Calculated properties

At the GGA-PBEsol level, a neutral vacant As site (VAs) (next to 3 Al and 1 In) in Al3In4P5As2 in Cm (supercell of 42 atoms) (remark: doubtful) shows a total magnetic moment per cell of 0.262 Bohr magnetons and a largest on-site spin moment of 0.018 Bohr magnetons.